Calculated properties

rev-vdW-DF2 predicts that CH$_{3}$NH$_{2}$* on the Si-terminated hexagonal MoSi$_{2}$(10$\bar{1}$1) surface has a shortest interfacial N–Si bond, adsorbate N to surface Si of 1.98 Å, a C-H bond length of the adsorbed species of 1.10 Å, a C-N bond length of the adsorbed species of 1.49 Å and a maximum N-H bond length within the adsorbate of 1.04 Å.
rev-vdW-DF2 predicts that NO adsorbed on Co/Si-terminated CoSi(100) precovered with 15.4 Si per nm² (1.17 nm² cell) (remark: the surface itself rearranges) has a shortest interfacial N–Si bond, adsorbate N to surface Si of 1.75 Å, a shortest interfacial O–Si bond, adsorbate O to surface Si of 1.70 Å and a N-O bond length of the adsorbed species of 1.46 Å.
rev-vdW-DF2 predicts that CH2N adsorbed on Si-terminated IrSi(011) (axes b < a < c) has a shortest interfacial N–Si bond, adsorbate N to surface Si of 1.74 Å, a maximum C-H bond length within the adsorbate of 1.11 Å and a C-N bond length of the adsorbed species of 1.27 Å.
rev-vdW-DF2 gives SiH2N(CH3)2 adsorbed on Ru/Si-terminated CsCl-type RuSi(110) a shortest interfacial N–Si bond, adsorbate N to surface Si of 2.04 Å, a shortest interfacial Si–Ru bond, adsorbate Si to surface Ru of 2.35 Å, a nearest-neighbor distance from adsorbate Si to surface Si of 2.63 Å, a shortest interfacial H–Ru bond, adsorbate H to surface Ru of 1.73 Å, a C-N bond length of the adsorbed species of 1.48 Å and a N-Si bond length of the adsorbed species of 1.87 Å.
r2SCAN+rVV10 gives atomic N adsorbed on amorphous Si3N4 with 4.3 NH2 and 4.3 NH per nm² (adsorbate surface density 0.86 × 10¹⁸ m⁻²) (remark: one small patch, and a learned potential made the glass; the surface is metastable, as it has a lower form; a bond of the surface opens) a closest bonding distance of adsorbate N to surface Si of 1.76 Å and a min d(N–N) (adsorbate–substrate) of 1.35 Å.
rev-vdW-DF2 predicts that CH$_{3}$N(CH$_{3}$)CH$_{2}$CHN(CH$_{3}$)CH$_{3}$(ads) on CoSi$_{2}$(111) with Si termination has a shortest interfacial N–Si bond, adsorbate N to surface Si of 1.96 Å, a shortest interfacial C–Co bond, adsorbate C to surface Co of 2.11 Å, a maximum C-N bond length within the adsorbate of 1.54 Å and a C–C bond length in the adsorbate of 1.52 Å.
rev-vdW-DF2 predicts that NH(ads) on NiSi$_{2}$(111) with Si termination has a shortest interfacial N–Si bond, adsorbate N to surface Si of 1.89 Å, a shortest interfacial N–Ni bond, adsorbate N to surface Ni of 2.08 Å and a N-H bond length of the adsorbed species of 1.03 Å.
rev-vdW-DF2 predicts that adsorbed CH$_{3}$CH(CH$_{3}$)N on Ni–Si-terminated NiSi(010) (lattice constants ordered b < a < c) has a shortest interfacial N–Si bond, adsorbate N to surface Si of 1.82 Å, a shortest interfacial N–Ni bond, adsorbate N to surface Ni of 2.28 Å, a max. C-C bond length (adsorbate) of 1.53 Å and a C-N bond length of the adsorbed species of 1.50 Å.